With r²SCAN+D3(BJ), we obtain for SnW2Se8 (P-3m1) a density of states within about 0.4 eV of the Fermi level of 0.593 states/eV per atom.
With DFT-PBEsol, we obtain for tetragonal intermetallic SnPtNi6 (P4/mmm) a density of states within about 0.4 eV of the Fermi level of 1.243 states/eV per atom, a spin polarisation near the Fermi level of -26.92 % and a largest spin moment on one atom of 0.667 μB.
Calculations on Rh10SnGe5 (Pm) (-3% biaxial strain in the (001) plane) with DFT-PBEsol yield a density of states within about 0.4 eV of the Fermi level of 0.537 states/eV per atom, an energy relative to the unstrained cell of 22.84 meV/atom and a mean in-plane stress, positive in tension of -8.410 GPa.
With LAK, we obtain for monoclinic Ge6Si5C3 (Cm) (uniaxial [001] strain of +2%) a density of states within about 0.4 eV of the Fermi level of 0.036 states/eV per atom.
With DFT-r2SCAN, we obtain for trigonal In3N2Sb (P31m) (uniaxial [0001] strain of -1%) a density of states within about 0.4 eV of the Fermi level of 0.193 states/eV per atom, an energy relative to the unstrained cell of 0.838 meV/atom and a uniaxial stress, positive in tension of -1.254 GPa.
With DFT-PBEsol, we obtain for rhombohedral In3Bi3Se7S (R3m) a density of states within about 0.4 eV of the Fermi level of 0.247 states/eV per atom.
Calculations on Ba3Au2Zn2P4 (P-3m1) (at 4 GPa) with DFT-PBEsol yield a density of states within about 0.4 eV of the Fermi level of 0.196 states/eV per atom.
With r²SCAN+rVV10, we obtain for orthorhombic tantalum niobium tungsten selenide Ta2NbWSe8 (Pmm2) (+4.5% biaxial strain in (010), no Poisson relaxation) a density of states within about 0.4 eV of the Fermi level of 0.563 states/eV per atom, an energy relative to the unstrained cell of 56.36 meV/atom and a mean in-plane stress, positive in tension of 8.438 GPa.
With DFT-r2SCAN, we obtain for tetragonal lanthanum tin oxide La6Sn3O2 (I4/mmm) (under biaxial strain of +1.6% in the (001) plane) a density of states within about 0.4 eV of the Fermi level of 0.505 states/eV per atom, an energy relative to the unstrained cell of 5.359 meV/atom and a mean in-plane stress, positive in tension of 1.822 GPa.
With DFT-r2SCAN, we obtain for rhombohedral Zr6O3N (R3) a density of states within about 0.4 eV of the Fermi level of 0.377 states/eV per atom.
Calculations on trigonal TiMo3S2Se4Te2 (P3m1) with r²SCAN+D3(BJ) yield a density of states within about 0.4 eV of the Fermi level of 0.223 states/eV per atom, a spin polarisation near the Fermi level of 25.37 % and a largest spin moment on one atom of 0.835 μB.
Calculations on In5Sb3S (P63/mcm) with DFT-r2SCAN yield a density of states within about 0.4 eV of the Fermi level of 0.404 states/eV per atom.
With DFT-PBEsol, we obtain for orthorhombic Pb4BiSbBr2 (Imma) a density of states within about 0.4 eV of the Fermi level of 0.283 states/eV per atom and an energy relative to the P2/m order of 66.10 meV/atom.
With WC, we obtain for orthorhombic intermetallic SrAuIn (Pnma) a density of states within about 0.4 eV of the Fermi level of 0.508 states/eV per atom.
With DFT-HSE06, we obtain for orthorhombic intermetallic Fe3PtNi2 (Pmma) a density of states within about 0.4 eV of the Fermi level of 0.436 states/eV per atom, a spin polarisation near the Fermi level of -48.10 % and a largest spin moment on one atom of 3.379 μB.
When MnF3 (monoclinic, C2/c) is measured, the ordered moment is 4 μB (for Mn, neutron diffraction). With DFT-PBEsol, we obtain for cubic MnF3 (manganic fluoride) (Pm-3m) ((111)-layered antiferromagnetic order) a density of states within about 0.4 eV of the Fermi level of 0.547 states/eV per atom, a largest spin moment on one atom of 3.355 μB and an energy relative to the ferromagnetic start of 366.3 meV per Mn atom.
Calculations on monoclinic In6N3As2Sb (Cm) with DFT-r2SCAN yield a density of states within about 0.4 eV of the Fermi level of 0.093 states/eV per atom.
Calculations on orthorhombic intermetallic RhIn3 (Pnma) (at a pressure of 4 GPa) with DFT-PBEsol yield a density of states within about 0.4 eV of the Fermi level of 0.392 states/eV per atom and an enthalpy relative to the P42/mnm structure of -21.09 meV/atom.
Calculations on tetragonal platinum nickel phosphide Pt5NiP (P4/mmm) with rSCAN yield a density of states within about 0.4 eV of the Fermi level of 0.802 states/eV per atom and a largest spin moment on one atom of 1.105 μB.
With DFT-PBEsol, we obtain for monoclinic chromium tantalum nitride CrTaN2 (Cm) a density of states within about 0.4 eV of the Fermi level of 0.300 states/eV per atom and a largest spin moment on one atom of 2.254 μB.
With DFT-HSE06, we obtain for orthorhombic intermetallic Pt2Ni2AgRu3 (Amm2) (remark: doubtful: the average over energy may be far from the value at the Fermi level itself, and can even change the other way) a density of states within about 0.4 eV of the Fermi level of 0.920 states/eV per atom.
Calculations on Ir3PtPd3Al (C2/c) (on the lattice of Ni3PtPd3Al) with DFT-PBEsol yield a density of states within about 0.4 eV of the Fermi level of 0.872 states/eV per atom.
With DFT-PBEsol, we obtain for tetragonal intermetallic Ti4CoCu8Al3 (P4/mmm) (under biaxial strain of +1.6% in the (001) plane) a density of states within about 0.4 eV of the Fermi level of 0.752 states/eV per atom, a spin polarisation near the Fermi level of -6.39 %, a largest spin moment on one atom of 1.275 μB and a mean in-plane stress, positive in tension of 1.393 GPa.
With DFT-PBEsol, we obtain for HT-TiPtGe (Pnma) (-2.25% biaxial strain in the (001) plane, other dimensions held) (remark: doubtful: the average over energy may be far from the value at the Fermi level itself, and can even change the other way) a density of states within about 0.4 eV of the Fermi level of 0.418 states/eV per atom.